Cu2SiS3 in Cc
functional: a learned potential, Reuss's bound at 300 K, on a structure that the potential relaxed and DFT didn't
Reuss bulk modulus at 300 K from a machine-learning interatomic potential: 81.0 GPa

FeTiTe in F-43m
functional: PBEsol
shear modulus μ: 81 GPa
Young's modulus of elasticity: 209 GPa